{"compound": "hexagonal InAuLu", "space_group": "P-62m", "method": "r2SCAN", "mean Bader atomic volume of lutetium [Å³]": 15.5, "mean Bader atomic volume of gold [Å³]": 27.8, "mean Bader atomic volume of indium [Å³]": 22.0}
{"compound": "orthorhombic CuPdRhMn", "space_group": "Pma2", "method": "r2SCAN", "closest Rh–Cu contact distance [Å]": 2.57, "closest Mn–Rh contact distance [Å]": 2.58, "closest Pd–Cu contact distance [Å]": 2.58}
{"compound": "SmPdSb", "space_group": "P63/mmc", "method": "r2SCAN", "5d-projected local density of states at the Fermi level per eV per samarium atom": 0.66, "4d-projected local density of states at the Fermi level per eV per palladium atom": 0.10, "5s-projected local density of states at the Fermi level per eV per antimony atom": 0.007, "5p-projected local density of states at the Fermi level per eV per antimony atom": 0.063}
{"compound": "monoclinic sodium tetrafluoroferrate(III)", "space_group": "P21/c", "method": "r²SCAN+U", "mean Bader atomic volume of sodium [Å³]": 8.6, "mean Bader atomic volume of iron [Å³]": 7.2, "mean Bader atomic volume of fluorine [Å³]": 15.2}